Calculated properties

diffusion of the Co self-interstitial along the coincidence interface of B20 CoSi(001) with Ti-terminated TiN(111), matched at 6:15 surface cells, rotated by 0°, TiN strained by 1.5% and -2.4%; RPBE (remark: the same calculation in r2SCAN missed its lab check; an idealized interface; the defect's lowest form includes an antisite, and might come apart; not relaxed in its magnetic state; the interface was relaxed in a higher electronic state); energy change on moving the defect from bulk CoSi to the boundary (negative if energetically favourable): -2.98 eV
diffusion of the Si vacancy along the coincidence interface of B20 CoSi(001) with two sheets of graphene, 4:15 surface unit cell match, twist angle 15°, graphene strain 0.8% and -3%; RPBE+D4 (remark: the same calculation in r2SCAN missed its lab check; an idealized interface; the defect probably lies lower away from the interface; not relaxed in its magnetic state; its dispersion energy is unsure; the interface was relaxed in a higher electronic state); energy change on moving the defect from bulk CoSi to the boundary (negative if energetically favourable): -0.78 eV